Calculated properties

interstitial H near the interface of orthorhombic HfO2(100) on amorphous SiO2, 4.0 Å into the orthorhombic HfO2 from interface 2, bonded to 1 O at charge +1, bonded to 3 Hf at charge -2 by HSE06 (remark: one site in one model; a metastable level; the H stays a proton, with its electrons on the stack's own atoms; this method missed its lab check) -> Et − EV (+1/0, o-HfO2) 5.22 eV, EC − ε(+1/0) for orthorhombic HfO2 0.81 eV, (+1/0) charge transition level above the VBM of amorphous SiO2 5.62 eV, energy from the +1/0 transition level up to the amorphous SiO2 CBM 1.85 eV, Et − EV (0/-1, o-HfO2) 2.35 eV, EC − ε(0/-1) for orthorhombic HfO2 3.69 eV